Q: What does PBEsol give for L10 FePt (P4/mmm) (+1% biaxial strain in the (001) plane) (remark: without LO-TO splitting)?
A: The maximum zone-center phonon frequency (no LO-TO splitting) is 237 cm-1.